1. rhombohedral ordered CoGe₀.₂₅Si₀.₇₅ in R3, strained +2.25% in shear between [0001] and [112̄0]: GGA-PBEsol energy relative to the unstrained cell 1.988 meV/atom, shear stress 2.606 GPa
2. rhombohedral GaAlO₃ in R32, (0001) in-plane biaxial strain of -2%: MACE-MPA-0 (machine-learned potential) energy relative to the unstrained cell 11.93 meV/atom, mean in-plane stress, positive in tension -10.47 GPa
3. PdRuFe4 in Cmme, +1.2% biaxial strain in the (001) plane: GGA-PBE (remark: doubtful) energy relative to the unstrained cell 3.860 meV/atom
4. orthorhombic W₂Mo in Cmme, (001) in-plane biaxial strain of +2.4%: EAM (force field) energy relative to the unstrained cell 27.63 meV/atom, mean in-plane stress, positive in tension 11.12 GPa
5. tetragonal Fe₆Co₆PtNi in P4mm, uniaxially strained by -1.5% along [100]: EAM (force field) energy relative to the unstrained cell 0.615 meV/atom, uniaxial stress, positive in tension -1.140 GPa
6. hexagonal TiCuSn in P6₃mc, strained +3% in shear between [11̄00] and [112̄0]: MACE-MPA-0 (machine-learned potential) energy relative to the unstrained cell 2.913 meV/atom, shear stress 1.816 GPa
7. orthorhombic ordered Ge₀.₂₅Si₀.₇₅O₂ in Pmmm, uniaxially strained by -0.5% along [001]: CHGNet 0.3.0+D3(BJ) (machine-learned potential) energy relative to the unstrained cell 0.302 meV/atom, uniaxial stress, positive in tension -2.313 GPa
8. cubic perovskite CsCdF3 in Pm-3m, +2% biaxial strain in the (111) plane: GGA-PBEsol energy relative to the unstrained cell 3.410 meV/atom, mean in-plane stress, positive in tension 1.720 GPa
9. monoclinic Zn₆WTeN₈ in Pm, uniaxially strained by +2.4% along [001]: GGA-PBEsol energy relative to the unstrained cell 3.912 meV/atom, uniaxial stress, positive in tension 4.379 GPa
10. monoclinic ordered Sn₀.₅Ge₀.₂₅Si₀.₂₅O₂ in Pm, (001) in-plane biaxial strain of -0.75%: SevenNet-0+D3(BJ) (machine-learned potential) energy relative to the unstrained cell 1.005 meV/atom, mean in-plane stress, positive in tension -2.075 GPa
11. monoclinic ordered GeSe₀.₅Te₀.₅ in Cm, (010) in-plane biaxial strain of -2%: LDA energy relative to the unstrained cell 6.598 meV/atom, mean in-plane stress, positive in tension -2.384 GPa
12. tetragonal Pb₂FeNbO₆ in P4/mmm, uniaxially strained by +0.8% along [001]: PET-OMat-S (machine-learned potential) energy relative to the unstrained cell 0.464 meV/atom, uniaxial stress, positive in tension 1.419 GPa